Calculated properties

* monoclinic Sr$_{3}$AgPd$_{2}$Zn$_{3}$Ga$_{3}$ (Cm): DFT (LDA) calculated band gap E$_{g}$ 0.00 eV
* Ti4PdAg3 (P4/mmm), on the lattice of Sc4PdAg3: DFT (LDA) calculated band gap E$_{g}$ 0.00 eV
* monoclinic BaHfSb$_{2}$O$_{8}$ (C2/m), lattice fixed to that of BaHfAs$_{2}$O$_{8}$: GW (G0W0@r²SCAN) calculated band gap E$_{g}$ 4.70 eV
* Hf2ZrS6 (Cm), +2% uniaxial strain along [100], other dimensions held: SOGGA calculated band gap E$_{g}$ 0.75 eV